With r2SCAN, we obtain for CuGeP2 (I-42d) (+2% equibiaxial strain in (001), other strain components zero) a calculated band gap of 0.00 eV.
Calculations on Pd8CuCo (Cmmm) with r²SCAN+rVV10 yield a net spin moment of 0.42 μB per atom.
Calculations on AlGa2ScN4 (Pmm2) with PBEsol yield a harmonic average of the effective mass of holes over crystal directions of 1.411 m_e, a G_VRH of 74.64 GPa, an isotropic Young's modulus in the Voigt–Reuss–Hill (VRH) scheme of 196.2 GPa, a Poisson's ratio from the Hill-averaged bulk and shear moduli of 0.314 and a speed of sound (longitudinal, polycrystalline) of 7.653 km s⁻¹.
With r2SCAN, we obtain for Al2RhNi (P3m1) (at the lattice parameters of NiCuAl2) a basal-plane ρλ of 7.640 10⁻¹⁶ Ω m² and a ρλ product along [001] of 17.17 10⁻¹⁶ Ω m².